{"formula": "Pb3MgSe2Te2", "sg": "R3m", "case": "(10-10) biaxial strain, ε = -1%", "xc": "DFT-HSE06", "calculated band gap E_g [eV]": 0.91}
{"formula": "Sc4Si5Ge3", "sg": "Cm", "xc": "DFT-HSE06", "calculated band gap E_g [eV]": 0.00}
{"formula": "ZnHfN2", "sg": "P3m1", "xc": "B3PW91", "calculated band gap E_g [eV]": 3.76}
{"formula": "Zn2STe", "sg": "R3m", "experiment": "ZnS0.5Te0.5 (alloy): band gap = 2.36 eV", "xc": "LDA (VWN)", "calculated band gap E_g [eV]": 0.18}
{"formula": "Lu5Se4O", "sg": "I4/mmm", "xc": "DFT-r2SCAN", "calculated band gap E_g [eV]": 0.00}
{"formula": "WTe3", "sg": "Cmcm", "case": "+1.8% shear strain between [001] and [100]", "xc": "DFT-HSE06", "calculated band gap E_g [eV]": 0.00}
{"formula": "ytterbium indium oxide YbIn2O4", "sg": "C2/m", "case": "at the lattice parameters of YbFe2O4", "xc": "DFT-HSE06", "remark": "4f levels left out", "calculated band gap E_g [eV]": 2.36}
{"formula": "Al2Zn3S5Se", "sg": "R3", "xc": "DFT-PBEsol", "calculated band gap E_g [eV]": 2.30}